First-principles data

According to r2SCAN+rVV10, C22H18Cl2N2Pd (P-1) has a quadrupole coupling size (Cl) of 36.9 MHz and a highest NQR line (Cl) of 18.5 MHz.
At the DFT (r2SCAN) level, Cs1 Rb1 Sn1 Zn1 (P21/m) shows a quadrupole coupling size (Rb) of 4.44 MHz, a highest NQR line (Rb) of 2.22 MHz, a field gradient Vzz (Zn) of -13.1 ×10²¹ V/m², a field gradient's asymmetry (Zn) of 0.31, a quadrupole coupling size (Zn) of 38.6 MHz and a highest NQR line (Zn) of 11.4 MHz.
At the DFT (r2SCAN) level, Ge2 Ho2 Mg1 (P4/mbm) shows a quadrupole coupling size (Ge) of 46.1 MHz and a highest NQR line (Ge) of 7.26 MHz.
At the DFT (r2SCAN) level, Ba3 O9 Ru2 Zr1 (P63/mmc) shows a quadrupole coupling size (Ru) of 118 MHz and a highest NQR line (Ru) of 35.4 MHz.